Simulation summary

formula & functional & remark & adsorption energy (negative if bound) [eV] & formation energy (against CH4(g) and H2(g)) [eV] \\
\hline
C$_{2}$H$_{2}$/HfSi(210) (Si termination, lattice parameters b < c < a) & r2SCAN+rVV10//rev-vdW-DF2 & the same calculation in rev-vdW-DF2 missed its lab check & -2.57 & 2.34 \\